Calculated properties

Q: What does r2SCAN meta-GGA give for orthorhombic InSrZn2 in Pmma?
A: The real relative permittivity (n² − k²) at 633 nm is -9.1 and the absorptive part ε_2 of the complex permittivity for 633 nm light is 21.